Calculated properties

gaseous HfCp2Cl2, name: dichlorobis(cyclopentadienyl)hafnium
functional: binary-encounter-Bethe (BEB) theory on G0W0 levels//ωB97X-D3(BJ)
remark: not checked against measurements
electron-impact total ionization cross section (TICS) at 10 eV: 0.462 Å²
electron-impact total ionization cross section (TICS) at 12 eV: 2.29 Å²
electron-impact total ionization cross section (TICS) at 15 eV: 6.71 Å²
electron-impact total ionization cross section (TICS) at 20 eV: 14.6 Å²
electron-impact total ionization cross section (TICS) at 30 eV: 25.5 Å²
electron-impact total ionization cross section (TICS) at 50 eV: 33.9 Å²

gaseous GaEt3, name: triethylgallium (TEGa)
functional: binary-encounter-Bethe (BEB) theory on G0W0 levels//ωB97X-D3(BJ)
remark: not checked against measurements
electron-impact total ionization cross section (TICS) at 10 eV: 0.264 Å²
electron-impact total ionization cross section (TICS) at 12 eV: 0.871 Å²
electron-impact total ionization cross section (TICS) at 15 eV: 3.16 Å²
electron-impact total ionization cross section (TICS) at 20 eV: 8.30 Å²
electron-impact total ionization cross section (TICS) at 30 eV: 15.4 Å²
electron-impact total ionization cross section (TICS) at 50 eV: 20.9 Å²